DFT results

compound & case & theory & remark & IR intensity increase ΔI per cell, as one line of the same peak height [km/mol] \\
\hline
α-cristobalite SiO2(101) with 4.9 single silanols per nm² & gain peak (mostly the rock of CH3 bonded to O) in the infrared difference spectrum (after less before, reacting groups only, field normal to the surface, 20 cm-1 line width) of the step O-H* + Hf(MeCp)2Me(OMe) → O-Hf(MeCp)Me(OMe)* + MeCpH, 1.6 nm² cell & r2SCAN+rVV10 & not checked against measurements; the product may have lower forms & 3.6 \\
clean silicon (111)-2×2 with adatoms & gain peak (mostly the Si-H stretch of SiH bonded to three Si) in the infrared difference spectrum (after less before, reacting groups only, field normal to the surface, 20 cm-1 line width) of the step SiH2Cl2(g) → SiHCl2* + H* (at an adatom and the nearest rest atom (bare Si and bare Si)), slab model with a cell area of 1.5 nm² & r2SCAN+rVV10 & not checked against measurements; the product may have lower forms & 5.2 \\
clean Ru(0001) surface & gain peak (mostly the C-H stretch of CH3 bonded to N; the 2nd highest in wavenumber of 3 such) in the infrared difference spectrum (after less before, reacting groups only, field normal to the surface, 20 cm-1 line width) of the step SiMe3* → SiMe2* + Me* (earlier: SiMe3(NMe2) dissociates at its bond to NMe2), slab model with a cell area of 1.0 nm² & r2SCAN+rVV10 & not checked against measurements; the product may have lower forms & 1.8 \\